Calculations on Fe₂P₂Rb (space group I4/mmm) with revTPSS (remark: the magnetic order is undecided) yield a largest atomic moment of 0.67 μB, a magnetisation of 0.15 T, a size of the spin polarisation at Fermi level of 55 % and a lead of parallel spins over the best other order of 1 meV per magnetic atom.